{"compound": "Cu3PTe4", "space_group": "P-43m", "method": "DFT (LDA)", "average volume per atom [Å3/atom]": 25.0}
{"compound": "ZrSn2SSe5", "space_group": "P3m1", "method": "DFT-HSE06", "theoretical E_g [eV]": 0.96}